compound; symmetry; functional; average DOS within approximately ±0.4 eV of the Fermi level [states/eV per atom]
HfZrCo2B6; C2/m; r2SCAN+rVV10; 0.217